Simulation summary

| Formula | Case | Method | Remark | Result |
|---|---|---|---|---|
| amorphous ternary oxide containing gallium and zinc in a mole ratio of 1 to 1 | Ga atom (bonded to 4 O; 3.64 Å from the defect) at interstitial H (charge -1; as H on metal; nearest metals Zn at 1.7 Å, Zn at 1.8 Å, Ga at 2.5 Å, Zn at 3.1 Å and Ga at 3.3 Å) | LAK on r2SCAN geometries | such values missed their lab check; a learned potential made the glass; usually not the lowest form at this charge | quadrupole coupling C_Q of ⁷¹Ga -11.3 MHz |
| amorphous InGaZnO4 generated with a cooling rate of 270 K/ps | Ga atom (bonded to 5 O; to 4 O without the defect; 3.30 Å from the defect) at an O vacancy (charge 0; the missing O was bonded to 2 In, 1 Ga and 1 Zn; nearest metals Zn at 1.8 Å, In at 1.9 Å, In at 2.7 Å, Ga at 3.3 Å and Ga at 3.5 Å) | HSE06 on r2SCAN geometries | such values missed their lab check; a learned potential made the glass; includes a lasting rearrangement of the glass | quadrupole coupling C_Q of ⁷¹Ga -5.5 MHz |
| amorphous oxide with a metal composition of In:Ga:Zn = 1:3:2 | Ga atom (bonded to 4 O; 3.50 Å from the defect) at interstitial H (charge -1; as H on metal; nearest metals Zn at 1.6 Å, Ga at 1.8 Å, Zn at 2.8 Å, Zn at 2.9 Å and Ga at 2.9 Å) | LAK on r2SCAN geometries | such values missed their lab check; a learned potential made the glass; usually not the lowest form at this charge | quadrupole coupling C_Q of ⁷¹Ga -9.6 MHz |
| amorphous Ga2O3 | Ga atom (bonded to 4 O; 3.61 Å from the defect) at an O vacancy (charge 0; the missing O was bonded to 3 Ga; nearest metals Ga at 1.6 Å, Ga at 1.6 Å, Ga at 1.9 Å, Ga at 3.4 Å and Ga at 3.5 Å) | HSE06 on r2SCAN geometries | such values missed their lab check; a learned potential made the glass | quadrupole coupling C_Q of ⁷¹Ga 20.5 MHz |
| amorphous oxide with a metal composition of In:Ga:Zn = 5:1:3 | Ga atom (bonded to 4 O at 1.77 to 1.95 Å), melt-quench model no. 1, without defects | LAK on r2SCAN geometries | such values missed their lab check; a learned potential made the glass | quadrupole coupling C_Q of ⁷¹Ga 22.5 MHz |
| amorphous In-Ga-Zn oxide (In:Ga:Zn = 1:2:1) | Ga atom (bonded to 5 O at 1.84 to 2.06 Å), defect-free, quenched sample 2 | LAK on r2SCAN geometries | such values missed their lab check; a learned potential made the glass; the sign means little, as η is near 1 | quadrupole coupling C_Q of ⁷¹Ga -13.2 MHz |
| amorphous oxide with a metal composition of In:Ga:Zn = 2:1:1 | Ga atom (bonded to 4 O; 2.91 Å from the defect) at interstitial H (charge +1; as a hydroxyl; nearest metals Ga at 2.4 Å, In at 2.7 Å, In at 2.8 Å, Ga at 2.9 Å and Zn at 3.0 Å) | LAK on r2SCAN geometries | such values missed their lab check; a learned potential made the glass | quadrupole coupling C_Q of ⁷¹Ga 14.0 MHz |
| amorphous oxide with a metal composition of In:Ga:Zn = 2:1:2 | Ga atom (bonded to 5 O; 3.49 Å from the defect) at an O vacancy holding two H (charge +2; as one H on metal and a hydroxyl; the missing O was bonded to 2 In, 1 Ga and 1 Zn; nearest metals Zn at 1.9 Å, In at 2.2 Å, Ga at 2.4 Å, In at 2.6 Å and Zn at 3.2 Å) | LAK on r2SCAN geometries | such values missed their lab check; a learned potential made the glass; the sign means little, as η is near 1 | quadrupole coupling C_Q of ⁷¹Ga 25.2 MHz |
| amorphous oxide with a metal composition of In:Ga:Zn = 1:1:2 | Ga atom (bonded to 4 O and 1 H; to 5 O without the defect; 2.02 Å from the defect) at an O vacancy holding one H (charge -1; as H on metal; the missing O was bonded to 1 In, 1 Ga and 2 Zn; nearest metals In at 1.7 Å, In at 2.1 Å, Zn at 2.2 Å, Ga at 2.7 Å and Zn at 3.2 Å) | HSE06 on r2SCAN geometries | such values missed their lab check; a learned potential made the glass; metals trap two of the electrons, and in HSE06 such forms are almost never as stable as charge +1; includes a lasting rearrangement of the glass | quadrupole coupling C_Q of ⁷¹Ga -30.1 MHz |
| amorphous oxide with a metal composition of In:Ga:Zn = 5:1:6 | Ga atom (bonded to 4 O; 3.30 Å from the defect) at interstitial H (charge -1; as a hydroxyl; nearest metals Zn at 2.4 Å, Zn at 2.5 Å, In at 2.6 Å, In at 2.6 Å and In at 3.1 Å) | HSE06 on r2SCAN geometries | such values missed their lab check; a learned potential made the glass; it may ionize in a larger cell; metals trap two of the electrons, and in HSE06 such forms are almost never as stable as charge +1; includes a lasting rearrangement of the glass | quadrupole coupling C_Q of ⁷¹Ga 25.5 MHz |
| amorphous oxide with a metal composition of In:Ga:Zn = 2:2:1 | Ga atom (bonded to 4 O; 3.06 Å from the defect) at interstitial H (charge -1; as H on metal; nearest metals Ga at 1.7 Å, Zn at 1.8 Å, Zn at 2.7 Å, Ga at 3.0 Å and Ga at 3.1 Å) | DFT (r2SCAN) | such values missed their lab check; a learned potential made the glass; usually not the lowest form at this charge; the sign means little, as η is near 1 | quadrupole coupling C_Q of ⁷¹Ga -18.4 MHz; field-gradient asymmetry η 0.97 |
| amorphous oxide with a metal composition of In:Ga:Zn = 4:2:3 | Ga atom (bonded to 5 O at 1.83 to 2.01 Å), melt-quench model no. 5, without defects | r2SCAN with semicore states | such values missed their lab check; a learned potential made the glass | quadrupole coupling C_Q of ⁷¹Ga 10.1 MHz |
| amorphous ternary oxide containing indium and gallium in a mole ratio of 3 to 1 | Ga atom (bonded to 5 O; 2.39 Å from the defect) at interstitial H (charge +1; as a hydroxyl; nearest metals Ga at 2.4 Å, In at 2.5 Å, Ga at 2.5 Å, In at 2.6 Å and In at 3.3 Å) | LAK on r2SCAN geometries | such values missed their lab check; a learned potential made the glass | quadrupole coupling C_Q of ⁷¹Ga 15.6 MHz |
| amorphous ternary oxide containing indium and gallium in a mole ratio of 1 to 5 | Ga atom (neighbours O at 1.83, 1.84, 1.88 and 1.91 Å; nearest metal Ga at 2.83 Å; 2.77 Å from the defect) at interstitial H (charge +1; as a hydroxyl; nearest metals Ga at 2.4 Å, Ga at 2.5 Å, In at 2.5 Å, Ga at 2.8 Å and Ga at 2.9 Å) | HSE06 on r2SCAN geometries | such values missed their lab check; a learned potential made the glass; the sign means little, as η is near 1 | quadrupole coupling C_Q of ⁷¹Ga 21.8 MHz; field-gradient asymmetry η 0.92 |
| amorphous Ga-Zn oxide (Ga:Zn = 1:2) | Ga atom (bonded to 5 O; 3.99 Å from the defect) at an O vacancy holding one H (charge +1; as H on metal; the missing O was bonded to 2 Ga and 1 Zn; nearest metals Ga at 1.8 Å, Zn at 1.9 Å, Zn at 2.5 Å, Ga at 3.2 Å and Zn at 3.6 Å) | DFT (r2SCAN) | such values missed their lab check; a learned potential made the glass; includes a lasting rearrangement of the glass; the sign means little, as η is near 1 | quadrupole coupling C_Q of ⁷¹Ga -30.9 MHz; field-gradient asymmetry η 0.91 |
| amorphous ternary oxide containing indium and gallium in a mole ratio of 1 to 2 | Ga atom (bonded to 4 O; to 5 O without the defect; 2.11 Å from the defect) at an O vacancy (charge +2; the missing O was bonded to 4 Ga; nearest metals Ga at 2.1 Å, Ga at 2.1 Å, Ga at 2.1 Å, Ga at 2.2 Å and Ga at 3.3 Å) | HSE06 on r2SCAN geometries | such values missed their lab check; a learned potential made the glass | quadrupole coupling C_Q of ⁷¹Ga 18.6 MHz |
| amorphous ternary oxide containing gallium and zinc in a mole ratio of 5 to 1 | Ga atom (bonded to 4 O at 1.79 to 1.87 Å), melt-quench model no. 2, without defects | LAK on r2SCAN geometries | such values missed their lab check; a learned potential made the glass | quadrupole coupling C_Q of ⁷¹Ga -17.9 MHz |
| amorphous oxide with a metal composition of In:Ga:Zn = 1:3:6 | Ga atom (bonded to 4 O; 3.97 Å from the defect) at interstitial H (charge -1; as H on metal; nearest metals Zn at 1.7 Å, In at 1.9 Å, Zn at 2.8 Å, Zn at 2.9 Å and Zn at 3.2 Å) | HSE06 on r2SCAN geometries | such values missed their lab check; a learned potential made the glass; usually not the lowest form at this charge | quadrupole coupling C_Q of ⁷¹Ga -8.9 MHz |
| amorphous oxide with a metal composition of In:Ga:Zn = 2:3:1 | Ga atom (bonded to 4 O; 3.56 Å from the defect) at an O vacancy (charge +2; the missing O was bonded to 1 In and 2 Ga; nearest metals In at 2.1 Å, Ga at 2.3 Å, Ga at 2.5 Å, Ga at 2.6 Å and Ga at 3.5 Å) | LAK on r2SCAN geometries | such values missed their lab check; a learned potential made the glass | quadrupole coupling C_Q of ⁷¹Ga 21.3 MHz |
| amorphous oxide with a metal composition of In:Ga:Zn = 4:1:1 | Ga atom (bonded to 4 O; 3.82 Å from the defect) at an O vacancy (charge +2; the missing O was bonded to 3 In and 1 Ga; nearest metals In at 2.2 Å, In at 2.3 Å, In at 2.4 Å, Ga at 2.4 Å and In at 3.1 Å) | DFT (r2SCAN) | such values missed their lab check; a learned potential made the glass; the sign means little, as η is near 1 | quadrupole coupling C_Q of ⁷¹Ga -21.5 MHz; field-gradient asymmetry η 0.96 |
| amorphous oxide with a metal composition of In:Ga:Zn = 1:1:4 | Ga atom (bonded to 4 O; 3.05 Å from the defect) at interstitial H (charge -1; as a hydroxyl; nearest metals Zn at 2.4 Å, Zn at 2.6 Å, Zn at 2.6 Å, Ga at 2.7 Å and In at 2.7 Å) | LAK on r2SCAN geometries | such values missed their lab check; a learned potential made the glass; the structure isn't a minimum in HSE06; it may ionize in a larger cell; metals trap two of the electrons, and in HSE06 such forms are almost never as stable as charge +1 | quadrupole coupling C_Q of ⁷¹Ga -15.9 MHz |